First-principles data

potassium iodide in Fm-3m, #225 by BLYP -> shear modulus (isotropic average) 5.30 GPa, orientation-averaged Young's modulus 13.3 GPa, effective isotropic Poisson ratio 0.258, elastic modulus C11 19.6 GPa, elastic modulus C12 3.9 GPa, elastic modulus C13 3.9 GPa [experiment: shear modulus = 6.01 GPa (rock salt, single crystal, 298 K, Hill average of single-crystal constants, ultrasonic pulse), Young's modulus = 14 GPa, Poisson's ratio = 0.289 (rock salt, single crystal, 295 K, Hill average of single-crystal constants, ultrasonic pulse), C11 = 27.71 GPa (NaCl type, single crystal, 298 K, adiabatic), C12 = 4.4 GPa (single crystal, 298 K)]
monoclinic arsenic tritelluride by AM05 -> shear modulus (isotropic average) 16.5 GPa, orientation-averaged Young's modulus 38.9 GPa, effective isotropic Poisson ratio 0.181, elastic modulus C11 25.7 GPa, elastic modulus C12 5.5 GPa, elastic modulus C13 3.7 GPa
bixbyite indium(III) oxide by PBE+D3 -> shear modulus (isotropic average) 57.8 GPa, orientation-averaged Young's modulus 154 GPa, effective isotropic Poisson ratio 0.330, elastic modulus C11 228 GPa, elastic modulus C12 112 GPa, elastic modulus C13 112 GPa [experiment: In2O3 (phase not stated): Young's modulus = 160.03 GPa (film, 298 K, crystallised by plasma bombardment at -800 V bias, on glass, 30 nm indentation depth, nanoindentation)]
C15 ZrMo2 by r2SCAN+D4 -> shear modulus (isotropic average) 61.1 GPa, orientation-averaged Young's modulus 166 GPa, effective isotropic Poisson ratio 0.360, elastic modulus C11 269 GPa, elastic modulus C12 163 GPa, elastic modulus C13 163 GPa [experiment: shear modulus = 66.1 GPa (C15 Laves, polycrystal, sample with 5% Mo, corrected for porosity, ultrasonic pulse-echo)]